Calculated properties

compound  symmetry  case  theory  nearest-neighbour Al–O distance, charge state 0 [angstrom]  off-centre displacement of the Al atom at charge 0 [angstrom]  nearest-neighbour Al–O distance, charge state -2 [angstrom]  off-centre displacement of the Al atom at charge -2 [angstrom]
B-Nb2O5  C2/c  Al on Nb's site  HSE06 hybrid DFT  1.80  0.19  1.85  0.17